orthorhombic Ti6GeSb (space group Amm2), 1:1 superlattice | SCAN | 589 nm reflectivity 54.44 % | RI at 589 nm 3.156 | imaginary refractive index (589 nm) 3.231 | RI at 193 nm 1.552 | imaginary refractive index (193 nm) 2.432